Computed values

Crystal & Space group & System & Functional & Result \\
\hline
TiAgLaO4 & P4/nmm & under 9 GPa & HSE06+BSE & RI at 589 nm (incl. excitons) 2.292 \\
NiCe2Ge & P21/m & - & PBEsol & D_calc 8.140 g cm⁻³; mean NN distance 2.635 Å; cell parameter a 5.882 Å; unit-cell parameter b 3.898 Å; unit cell dimension c 7.892 Å; conventional-cell β 111.9 deg \\
Al2CuRh3 & P3m1 & - & LDA & cell volume per atom 13 Å³/atom \\
D022 NbPd3 & I4/mmm & +1.5% biaxial strain in the (110) plane & MS0 & mean density of states in a window of roughly ±0.2 eV centred on EF 0.440 states/eV per atom; average band velocity magnitude at EF 4.666 10⁵ m/s \\